Computed values

## Ba4MnCuSi6 (Fmm2)
r2SCAN+rVV10 results
remark: not the ground state
density of electronic states g(E) within roughly 0.4 eV on either side of the Fermi level: 0.428 states/eV per atom
DOS spin polarization near E_F: -23.95 %
largest single-site spin moment (m_max): 4.028 μ_B
ΔH_mix relative to Ba2CuSi3 (Fmmm) and Ba2MnSi3 (Fmmm): 7.231 meV per atom